| Formula | Theory | Remark | Thermochemical reaction threshold ΔE(0 K) [eV] |
|---|---|---|---|
| gas-phase ion-pair formation e⁻ + Ti(OEt) → Ti⁺ + OEt⁻ + e⁻ | PBE0-D3(BJ)//ωB97X-D3(BJ) | not checked against measurements; a ground state's spin is unsure | 9.05 |
| gas-phase dissociative electron attachment e⁻ + MoCpCl(CO)2 → MoCp(CO)2 + Cl⁻ | PBE0-D3(BJ)//ωB97X-D3(BJ) | not checked against measurements; a ground state's spin is unsure | 0.38 |
| the gas-phase ion-pair formation e⁻ + SbOBr → SbO⁺ + Br⁻ + e⁻ | CCSD(T)//ωB97X-D3(BJ) | not checked against measurements | 7.53 |
| e + FeH(CO)4 → H + Fe(CO)4+ + 2e (dissociative ionization, gas phase) | PBE0-D3(BJ)//ωB97X-D3(BJ) | not checked against measurements; a ground state's spin is unsure | 9.75 |